First-principles data

Q: What does HSE06 give for LaMgAsO in P4/nmm?
A: The computed band gap E_g is 1.95 eV.

Q: What does r²SCAN+rVV10 give for the (105) surface of KBe4AlAsP3 in Imm2 (remark: may be polar)?
A: The surface energy σ is 0.75 J m-2.

Task: estimate the optB86b-vdW result for (NH4)3Pb3BiTe4F4 in R3m.
Answer: formation energy per atom -0.81 eV per atom

Q: What does r²SCAN+rVV10 give for Ge2SeS in Pmc2_1, #26 (temperature: 300)?
A: The LTC in the direction of easiest heat flow at 300 K from the phonon Boltzmann equation at the r2SCAN level is 9.53 W/m-K, the mean κ_lat at 300 K with no phonon–isotope scattering (r2SCAN phonon BTE) is 5.06 W/m-K, the r2SCAN BTE 4ph share of heat-carrying phonon scattering at T = 300 K is 10.2 %, the mean free path above which phonons carry half of the heat at 300 K (Boltzmann transport, r²SCAN) is 28.1 nm, the BTE-calculated LTC along the a axis at 300 K using r2SCAN is 9.53 W/m-K and the b-axis κ_l at T = 300 K obtained by solving the BTE with the r²SCAN functional is 3.39 W/m-K.